Calculated properties

SnMgRb2Te4 in I-42m, tetragonal / r2SCAN+rVV10 / formation energy -0.93 eV per atom
Sc4AsTe3 in P63/mmc, hexagonal / r2SCAN+rVV10 / net magnetic moment 0.00 μB per atom
SnK2Se3 in P-1, triclinic / r2SCAN+rVV10 / volume 32.5 Å³ per atom
CuY2Ge3 in Fmmm, orthorhombic / r2SCAN+rVV10 / volume 19.6 Å³ per atom
Co4GaGe3 in R3, no spin / DFT-r2SCAN / density 9.06 g/cm³ / cohesive energy 4.22 eV/atom / states at Fermi level 1.011 per eV per atom
AlMg2AgS4 in Pmn21, orthorhombic / DFT-r2SCAN / electronic permittivity by r2SCAN 4.42
Ta3Te2 in I4/mmm, tetragonal / DFT-r2SCAN / share of the equilibrium shape on its main form of face 84 % / flatness of the equilibrium shape 11.597 / elongation of the equilibrium shape 1
Nb2BaNaO6 in P4/mmm, tetragonal / DFT-r2SCAN / net magnetic moment 0.00 μB per atom
Zn24Hg7SrSe32 in Cm, monoclinic / HSEsol / calculated band gap with spin-orbit coupling 1.56 eV / density 6.05 g/cm³ / energy above competing phases 26 meV/atom
ScRuSi in P-62m / r2SCAN+rVV10 / shear modulus 111 GPa / Young's modulus 274 GPa
perovskite CeSrO3 / HSE06 (on a learned potential's structures, which DFT didn't relax again where its forces were small, with any size correction from that potential's own relaxations, and in HSE06's lattice) / migration barrier for interstitial H along the easiest path, by HSE06 0.533 eV
TaCu3Te4(100) in P-43m, cubic / r2SCAN+rVV10 / surface energy 0.55 J/m²